First-principles data

A (101) slab of Rb2TeBr4I2 (I4/m, #87) (12.7 Å film) was studied in HSE06, where its surface energy equals 0.04 J m-2.
Hf substituting for Ta in MgTaRh2 (P4/mmm) (1 in 8) was studied in HSE06, where its density of states within about 0.4 eV of the Fermi energy equals 0.470 states/eV per atom.
Within HSE06, a (001) slab of SrPtH4 (Immm, #71) (7.0 Å film) is found to have a surface energy of 0.22 J m-2.
Within r²SCAN, the Sc_{Y} defect in YAu4Zn3 (R-3m, #166) (1 in 4) is found to have a unit-cell edge length a of 4.413 Å, a c lattice constant of 25.21 Å, an average of the 14 shortest interatomic distances from the doping site of 3.180 Å and a ΔV_atom/V_atom of -1.483 %.
A (100) slab of YbAu2Si2 (I4/mmm, #139) (10.6 Å film) was studied in r²SCAN, where its work function Φ equals 4.40 eV.
Within PBEsol, the neutral H_{i} defect in Pd6CuZn2 (Fmmm, #69) (27-atom cell, from the pure elements) is found to have an E_form of -0.36 eV.
Within HSE06, a (11-20) slab of ordered Rb0.5Na0.5PbAs (P3m1, #156) (6.4 Å film) is found to have a nearest-neighbor distance averaged over all atoms of 2.877 Å, a film thickness (nucleus to nucleus) of 5.399 Å and a separation of the closest pair of atoms of 2.684 Å.
Li5CuO4 (C2/m, #12) was studied in r²SCAN, where its 50th-percentile optical transition energy equals 4.127 eV.
The (11-20) surface of BaAuGe (P-6m2) (11.1 Å film) was studied in LDA, where its calculated energy gap equals 0.00 eV.
Pd7SiAl8 (I4/mmm, #139) (close pair) was studied in PBEsol, where its density of states within about 0.4 eV of the Fermi energy equals 0.280 states/eV per atom.
LaRuGe3 (I4mm, #107) was studied in SG4 (remark: doubtful: it includes the strain energy of another functional's geometry), where its formation enthalpy equals -0.71 eV per atom.
The neutral v_{N} defect (next to 3 Mo and 3 Nb) in Nb3MoN4 (P-6m2, #187) (32-atom cell) was studied in PBEsol, where its density of states within about 0.4 eV of the Fermi energy equals 0.366 states/eV per atom.
Within PBEsol, SrRhCoSn2 (P4/nmm, #129) is found to have a density of states within about 0.4 eV of the Fermi energy of 0.735 states/eV per atom.
Within SCAN+rVV10, ordered K1.5Na0.5PO3F (P-3m1, #164) is found to have a calculated widest DOS gap near the Fermi level EF of 5.138 eV and a calculated gap between the highest occupied and lowest unoccupied levels of 5.138 eV.
Within SevenNet-0 (machine-learned potential), a neutral Pd vacancy (site 2 of 3) in Ca2Pd3Sb4 (I4/mmm) (36-atom cell, from the pure elements) is found to have an E_form of 0.82 eV.
Within PBEsol+DMFT, edgarite (Nb3FeS6) is found to have a maximum dynamically screened moment of a d shell in the paramagnetic state of 2.493 Bohr magnetons and a largest instantaneous d-electron local moment of 2.749 Bohr magnetons.
Within HSE06, a neutral H vacancy in LiAcSbH (P3m1) (32-atom cell, from the pure elements) (remark: doubtful: it includes the strain energy of another functional's geometry) is found to have an E_form of 0.97 eV.
RuNiAl2 (P4/mmm) was studied in r²SCAN, where its volume equals 12.5 Å^3/atom.
Within HSE06, a (11-20) slab of LuBiO2 (R-3m, #166) (6.8 Å film) (remark: doubtful) is found to have a calculated minimum direct band gap of 0.509 eV.
ScZrCoGe2 (C2/m, #12) was studied in r²SCAN, where its formation enthalpy equals -0.77 eV per atom.
PdAu2Cu2Zn2 (C2/m, #12) was studied in PBEsol, where its bulk modulus B0 equals 157 GPa.
Ga4BNP4 (Cm) was studied in r2SCAN+D3(BJ)-ATM, where its CBM effective mass equals 0.39 mₑ.
Pb7S5Se2 (P-1, #2) was studied in HSE06, where its calculated widest DOS gap near the Fermi level EF equals 0.829 eV and its calculated gap between the highest occupied and lowest unoccupied levels equals 0.829 eV.
Within LDA, Sb substituting for Se in MgAl2Se4 (I-42m) (1 in 20) is found to have a calculated gap between the highest occupied and lowest unoccupied levels of 0.239 eV.
Within HSE06, Fe4Pt3Ni7 (P4/mmm, #123) (remark: doubtful: it relaxed to a cell whose proportions differ from the given one's by over 8%) is found to have a density of states within about 0.4 eV of the Fermi energy of 0.332 states/eV per atom, an electron spin polarization in an energy window around EF of -30.51 % and a maximum local spin moment of 3.460 Bohr magnetons.
Within PBEsol, the neutral Va_{Mo} defect in V6MoFe (P4/mmm, #123) (32-atom cell) is found to have a density of states within about 0.4 eV of the Fermi energy of 1.113 states/eV per atom.
Within PBEsol, Fe8Co2Pd4CuNi (I4/mmm) is found to have a volume of 12.1 Å^3/atom.
Within r²SCAN, the neutral O_{i} defect in ordered Sn0.75Si0.25O2 (Immm, #71) (36-atom cell, from the pure elements) is found to have an E_form of 2.20 eV.
Within rVV10, ordered Mg0.5Cd0.5S (P-4m2, #115) is found to have a Debye temperature from elastic constants of 261.6 K.
A (101) slab of BaFeP (P4/nmm, #129) (10.6 Å film) was studied in r²SCAN (remark: doubtful: the cell isn't fully relaxed), where its density of states within about 0.2 eV of the Fermi energy equals 0.592 states/eV per atom, its electron spin polarization in an energy window around EF equals 1.83 % and its maximum local spin moment equals 2.437 Bohr magnetons.
Within HSE06, the Cl_{S} defect in AgSO4 (P-1, #2) (1 in 6) is found to have a density of states within about 0.4 eV of the Fermi energy of 0.272 states/eV per atom.
Within HSE06, a (10-11) slab of Mg3ZnAl3 (P63/m, #176) (7.7 Å film) is found to have a work function Φ of 3.96 eV.